Calculated properties

r2SCAN meta-GGA predicts that a neutral Ta antisite on the Nb site in tetragonal Nb2Ta5Ti [I4/mmm, No. 139] (32-atom cell) has an electronic DOS in a window of about ±0.4 eV centered on the Fermi energy of 1.347 states/eV per atom.

HSE12s predicts that a neutral Ta-on-Al antisite (12-fold site) in TaCoAl5 [P4/mmm] (28-atom cell) has an electronic DOS in a window of about ±0.4 eV centered on the Fermi energy of 0.365 states/eV per atom.

HSE06 hybrid DFT predicts that P on the S site in tetragonal CuAg2SbS4 [I-42m, No. 121] (1 in 16) has an electronic DOS in a window of about ±0.4 eV centered on the Fermi energy of 0.128 states/eV per atom.

vdW-DF3-opt2 gives As on the Si site (3-fold site) in monoclinic Ni2Hf3Si4 [C2/m, No. 12] (1 in 12) an electronic DOS in a window of about ±0.4 eV centered on the Fermi energy of 0.388 states/eV per atom.

DFT (PBEsol) gives Sb on the Ir site in rhombohedral IrZnF6 [R-3, No. 148] (1 in 4) an electronic DOS in a window of about ±0.4 eV centered on the Fermi energy of 0.507 states/eV per atom, a spin polarization P close to the Fermi level of -41.10 %, a net spin magnetic moment per cell of 2 μB and a maximum atom-resolved spin moment of 0.378 μB.

DFT (PBEsol) gives a neutral Ag vacancy (site 2 of 5) in orthorhombic Ag10LaSr [Pmmm, No. 47] (24-atom cell) an electronic DOS in a window of about ±0.4 eV centered on the Fermi energy of 0.479 states/eV per atom.

DFT (PBEsol) gives hexagonal PdSrSb [P63/mmc, No. 194] an electronic DOS in a window of about ±0.4 eV centered on the Fermi energy of 0.683 states/eV per atom.

HSE06 hybrid DFT gives Bi on the Se site (site 3 of 4) in monoclinic Ti5CsSe8 [C2/m, No. 12] (1 in 16) an electronic DOS in a window of about ±0.4 eV centered on the Fermi energy of 0.296 states/eV per atom.

r2SCAN meta-GGA gives monoclinic ordered Pt5In2.5Ga0.5 [P2/m, No. 10] an electronic DOS in a window of about ±0.4 eV centered on the Fermi energy of 0.305 states/eV per atom, a Hill shear modulus of 40.71 GPa, a Hill-averaged Young's modulus of 113.7 GPa, an E_mix (ref. Pt5Ga3 and Pt5In3, both Pbam) of -2.348 meV per atom, a VRH Poisson's ratio of 0.397 and a polycrystalline longitudinal sound velocity of 3.829 km/s.

MS-PBEl gives Au on the Ir site (site 1 of 2) in hexagonal Ir2Ru3 [P-6m2, No. 187] (25% Au) an electronic DOS in a window of about ±0.4 eV centered on the Fermi energy of 0.908 states/eV per atom.

HSE06 hybrid DFT predicts that AuLi4 [I4/m] has an electronic DOS in a window of about ±0.4 eV centered on the Fermi energy of 0.299 states/eV per atom.

DFT (PBEsol) gives a neutral Cu vacancy in Pd5CuSn2 [Pbam] (32-atom cell) an electronic DOS in a window of about ±0.4 eV centered on the Fermi energy of 0.330 states/eV per atom.

r2SCAN meta-GGA gives Al on the Rh site in L12 Rh3Ta (3.7% Al) an electronic DOS in a window of about ±0.4 eV centered on the Fermi energy of 0.517 states/eV per atom.

HSE06 hybrid DFT predicts that Pb on the Cu site in orthorhombic Cu2CaO3 [Pmmn, No. 59] (1 in 16) has an electronic DOS in a window of about ±0.4 eV centered on the Fermi energy of 0.183 states/eV per atom.

SG4 gives Br on the Se site in cubic Sc4As3Se [Pm-3m, No. 221] (1 in 4) an electronic DOS in a window of about ±0.4 eV centered on the Fermi energy of 0.272 states/eV per atom.

vdW-DF2 gives rhombohedral Al2Zn13 [R-3m, No. 166] an electronic DOS in a window of about ±0.4 eV centered on the Fermi energy of 0.292 states/eV per atom.

vdW-DF2 gives a neutral N vacancy (site 1 of 3) in monoclinic ZrHf5N5 [C2/m, No. 12] (33-atom cell) an electronic DOS in a window of about ±0.4 eV centered on the Fermi energy of 0.391 states/eV per atom.

rev-vdW-DF2 predicts that a neutral interstitial H atom in trigonal PtTaSSe3 [P3m1, No. 156] (24-atom cell) has an electronic DOS in a window of about ±0.4 eV centered on the Fermi energy of 0.361 states/eV per atom.

HSE06 hybrid DFT gives Pd on the Ru site in tetragonal Ir3Ru [I4/mmm, No. 139] (1 in 8) an electronic DOS in a window of about ±0.4 eV centered on the Fermi energy of 0.662 states/eV per atom.

rSCAN gives cubic In2La6NO [Fm-3m, No. 225] an electronic DOS in a window of about ±0.4 eV centered on the Fermi energy of 0.525 states/eV per atom.

optPBE-vdW gives cubic BiIn2Zr12Sb [Fm-3, No. 202] an electronic DOS in a window of about ±0.4 eV centered on the Fermi energy of 1.235 states/eV per atom.

SOGGA predicts that hexagonal Al3MnY3Ge2 [P-62m, No. 189] (remark: not the ground state) has an electronic DOS in a window of about ±0.4 eV centered on the Fermi energy of 0.526 states/eV per atom, a spin polarization P close to the Fermi level of -43.23 % and a maximum atom-resolved spin moment of 2.136 μB.

BEEF-vdW predicts that orthorhombic AlCu7Ni6 [Amm2, No. 38] has an electronic DOS in a window of about ±0.4 eV centered on the Fermi energy of 0.901 states/eV per atom and a maximum atom-resolved spin moment of 0.000 μB.

DFT (PBEsol) gives Pb substituting for Sn in La2Pt3Al4Sn [P-4m2] (1 in 4) an electronic DOS in a window of about ±0.4 eV centered on the Fermi energy of 0.597 states/eV per atom.